{"formula": "Pca2₁ Hf₀.₅Zr₀.₅O₂ with Mg on 6.25% and W on 6.25% of the cation sites", "case": "stress-free, one SQS (Hf₁₄Zr₁₄Mg₂W₂O₆₄), homogeneous switching, polar layers become spacers and spacers become polar", "xc": "r2SCAN+rVV10", "remark": "this method missed its lab check; another path to the same state is lower; real films switch at far lower fields", "intrinsic coercive field from max. dE/dP along the path, forward switching [MV/cm]": 12.2, "intrinsic coercive field from the maximum slope of the switching path, backward [MV/cm]": 11.9}
{"formula": "C(CH₃)CH₂CH₂CH₂CH₂ ring adsorbed on Rh(100)", "xc": "r2SCAN+rVV10//rev-vdW-DF2", "remark": "the same calculation in rev-vdW-DF2 missed its lab check", "formation energy referenced to gas-phase CH₄ and H₂ [eV]": 4.01}